First-principles data

Within r²SCAN, an In atom (neighbours O at 2.03, 2.14, 2.16, 2.23 and 2.24 Å; nearest metal Ga at 2.95 Å; 2.18 Å from the defect) at an O vacancy (charge +2; the missing O was bonded to 2 In and 1 Ga; nearest metals In at 2.2 Å, Ga at 2.8 Å, In at 3.0 Å, Zn at 3.2 Å and Ga at 3.3 Å) in amorphous oxide with a metal composition of In:Ga:Zn = 1:3:2 (remark: not checked against measurements; a learned potential made the glass; without the cell's charged background, about 0.2 eV higher per unit of positive charge; with the core hole its sign may differ) is found to have an initial-state contribution to the In 1s binding energy shift from the average over In atoms in the defect-free film of 0.78 eV and a defect-induced initial-state shift in the In 1s binding energy of the same atom of 0.86 eV.
Within r²SCAN, an In atom (bonded to 5 O; 2.85 Å from the defect) at an O vacancy holding one H (charge -1; as H on metal; the missing O was bonded to 2 In, 1 Ga and 1 Zn; nearest metals In at 1.7 Å, Zn at 2.2 Å, Ga at 2.3 Å, In at 3.1 Å and Ga at 3.4 Å) in amorphous In-Ga-Zn oxide (In:Ga:Zn = 2:3:1) (remark: not checked against measurements; a learned potential made the glass; it may ionize in a larger cell; metals trap two of the electrons, and in HSE06 such forms are almost never as stable as charge +1; without the cell's charged background, about 0.2 eV higher per unit of positive charge; with the core hole its sign may differ) is found to have an initial-state contribution to the In 1s binding energy shift from the average over In atoms in the defect-free film of 0.13 eV and a defect-induced initial-state shift in the In 1s binding energy of the same atom of -0.10 eV.
Within r²SCAN, an In atom (bonded to 6 O; 3.63 Å from the defect) at two interstitial H from a split H2 (charge 0; as one H on metal and a hydroxyl; the metals nearest to either H are Zn at 1.7 Å, Zn at 1.8 Å, Zn at 2.2 Å, In at 2.6 Å and In at 2.8 Å) in amorphous oxide with a metal composition of In:Ga:Zn = 2:1:3 (remark: not checked against measurements; a learned potential made the glass; with the core hole its sign may differ) is found to have an initial-state contribution to the In 1s binding energy shift from the average over In atoms in the defect-free film of -0.02 eV and a defect-induced initial-state shift in the In 1s binding energy of the same atom of 0.13 eV.
An In atom (bonded to 5 O; to 6 O without the defect; 2.39 Å from the defect) at an O vacancy (charge 0; the missing O was bonded to 3 In and 1 Zn; nearest metals In at 1.2 Å, In at 2.2 Å, In at 2.4 Å, Zn at 2.6 Å and In at 3.6 Å) in amorphous indium zinc oxide with an atomic In:Zn ratio of 2:1 was studied in r²SCAN (remark: not checked against measurements; a learned potential made the glass; it may ionize in a larger cell; with the core hole its sign may differ), where its initial-state contribution to the In 1s binding energy shift from the average over In atoms in the defect-free film equals 0.18 eV and its defect-induced initial-state shift in the In 1s binding energy of the same atom equals 0.35 eV.